DFT (r2SCAN) predicts that indium at the hafnium position in cubic Zn3Hf3N (Fd-3m) (substitution level 1/12) has an a-axis lattice constant of 11.98 angstrom, an average distance from the dopant site to its 2 nearest neighbors of 2.459 angstrom and a relative change in volume per atom of 0.871 %.
hybrid DFT (HSE06) predicts that the (010) surface of Ca2PdCuAl4 (Amm2) (6.2 Å film) has a theoretical band gap of 0.00 eV.
DFT (PBEsol) predicts that a (1 1 0)-oriented cubic RuBa2LiO6 surface (Fm-3m) (film 11.3 angstroms in thickness) (remark: doubtful) has a surface energy γ of 0.67 J m⁻².
DFT (r2SCAN) predicts that monoclinic Zn4Pt4La3 (C2/m) has a density of states within about 0.4 eV of the Fermi energy of 0.496 states/eV per atom.